Crystal & Space group & System & Functional & Remark & Chromium-53 anisotropic hyperfine coupling T (A∥ = a_iso + 2T) [MHz] \\
\hline
rutile germanium oxide & #136 & point defect Cr(Ge), charge +1, spin 1/2, about D2h symmetry, nucleus: Cr with 6 O at 1.84 to 1.88 Å, part of the defect and with the most spin & r²SCAN on HSE06 geometries & transition-metal guests' couplings missed their lab check; the orbital term is left out, and may be large; in a test radical the isotropic part was over 25% off the all-electron value & 22.7 \\